DFT results

Q: What does DFT (PBE) give for the Na$_\text{Ta}$[0] defect in rhombohedral Na$_{2}$TaNbO$_{6}$ (No. 148) (40-atom cell, chemical potentials of the pure elements) (remark: doubtful: it includes the strain energy of another functional's geometry)?
A: The formation energy E$_{f}$ is 14.04 eV.

Q: What does PET-OMat-S (machine-learned potential) give for the V$_\text{Hg}$[0] defect (next to 1 S and 3 Te) in hexagonal ordered HgS$_{0.5}$Te$_{0.5}$ (No. 186) (32-atom cell, chemical potentials of the pure elements)?
A: The formation energy E$_{f}$ is 1.17 eV.

Task: estimate the r²SCAN+D3(BJ) result for the V$_\text{Se}$[0] defect (site 5 of 7) in trigonal ordered GaTe$_{0.125}$Se$_{0.875}$ (No. 156) (48-atom cell, chemical potentials of the pure elements) (remark: doubtful: it includes the strain energy of another functional's geometry).
Answer: formation energy E$_{f}$ 3.45 eV

Q: What does r2SCAN meta-GGA give for the V$_\text{O}$[0] defect (next to 2 Zr) in orthorhombic K$_{2}$ZrO$_{3}$ (No. 62) (24-atom cell, chemical potentials of the pure elements)?
A: The formation energy E$_{f}$ is 6.61 eV.

Task: estimate the DFT-LDA result for the V$_\text{S}$[0] defect (site 3 of 3) in monoclinic Mo$_{4}$Se$_{4}$TeS$_{3}$ (No. 8) (24-atom cell, chemical potentials of the pure elements) (remark: doubtful: it includes the strain energy of another functional's geometry).
Answer: formation energy E$_{f}$ 3.86 eV

Task: estimate the MACE-MPA-0+D3(BJ) (machine-learned potential) result for a neutral Ta vacancy (site 1 of 2) in LiAgTa2O6 (R3) (40-atom cell, from the pure elements).
Answer: formation energy E$_{f}$ 13.15 eV

Task: estimate the DFT (PBE) result for a neutral Si vacancy in reidite (ZrSiO4) (I41/a) (24-atom cell, from the pure elements).
Answer: formation energy E$_{f}$ 13.22 eV

Q: What does DFT (PBEsol) give for the Nb$_\text{Si}$[0] defect (site 2 of 2) in orthorhombic NbTaTi$_{2}$Si$_{4}$ (No. 47) (32-atom cell, chemical potentials of the pure elements)?
A: The formation energy E$_{f}$ is 1.21 eV.